Calculated properties

CdP4 [P2_1/c, #14] / r2SCAN meta-GGA / CB effective mass me* at 26° from the a* direction: 0.35 mₑ / effective electron mass m*e (⊥ to that direction): 0.77 mₑ
CsCrS2O8 [P-3, #147] / r²SCAN+U / me* in the ab plane: 44 mₑ
PtRa2H4 [I4/mmm, #139] / r2SCAN meta-GGA / me* in the ab plane: 0.43 mₑ / effective mass of electrons along the crystallographic c axis: 1.3 mₑ
GeHTe [P-1] / r²SCAN+rVV10 / effective mass mn* for electrons 12° away from [1−10]: 0.089 mₑ / effective mass mn* for electrons 20° away from [110]: 0.098 mₑ / effective electron mass along c*: 20 mₑ
SnZn2SiAs4 [I-4, #82] / r2SCAN meta-GGA / me* in the ab plane: 0.073 mₑ / effective mass of electrons along the crystallographic c axis: 0.099 mₑ
C2H14B2N2 [P2_1/c, #14] / r²SCAN+rVV10 / effective mass mn* for electrons 20° away from [10−1]: 0.78 mₑ / effective mass mn* for electrons 21° away from [101]: 1.2 mₑ / me* along b: 3.0 mₑ
AlPS4 [I-4] / r2SCAN meta-GGA / me* in the ab plane: 1.2 mₑ / effective mass of electrons along the crystallographic c axis: 0.57 mₑ
AgPtKH6 [P312, #149] / r2SCAN meta-GGA / me* in the ab plane: 0.86 mₑ / effective mass of electrons along the crystallographic c axis: 0.72 mₑ